First-principles data

Al5C3N [P63/mmc] | r²SCAN | implicit (volume expansion) part of the temperature derivative of the energy gap at 300 K -0.01 meV/K | thermal-expansion term of the zero-point band-gap renormalisation 0.00 meV | band gap shift at 300 K due to zero-point and thermal lattice expansion -3 meV
tetragonal Sr3ZnON2 [P4/mmm, no. 123] | r²SCAN | computed band-gap energy 1.25 eV
monoclinic FeCr2SeS3 [Cm, no. 8], for T = 600 K | r²SCAN | phonon frequency below which 50% of the heat is carried for a grain size of 100 nm 66 cm^-1 | phonon frequency below which 90% of the heat is carried for a grain size of 100 nm 168 cm^-1
NaLiNb2O4 [P-3m1] | r²SCAN | O c-axis RMS displacement at 298 K 0.061 angstrom | O RMS displacement ⊥ c at 298 K 0.064 angstrom
orthorhombic BaLaAgS3 [Pnma, no. 62], for T = 600 K | r²SCAN+rVV10 | frequency at which the normalised accumulated lattice thermal conductivity reaches 50% 44 cm^-1 | frequency at which the normalised accumulated lattice thermal conductivity reaches 90% 117 cm^-1
Rb2PtSe2 [Immm] | r²SCAN+rVV10 | heat capacity per unit mass at constant volume and 298 K 0.231 J/g·K
Ba2SiTe2S2 [P21/m] | r²SCAN and r²SCAN+rVV10 | maximum polar LO phonon wavenumber 527 cm^-1
ZrO2 [Pnma] | r²SCAN | square root of the a-axis mean-square displacement of Zr at 298 K 0.057 angstrom | root-mean-square displacement of zirconium atoms along b at 298 K 0.060 angstrom | Zr c-axis RMS displacement at 298 K 0.058 angstrom | square root of the a-axis mean-square displacement of O at 298 K 0.070 angstrom | root-mean-square displacement of oxygen atoms along b at 298 K 0.074 angstrom | O c-axis RMS displacement at 298 K 0.073 angstrom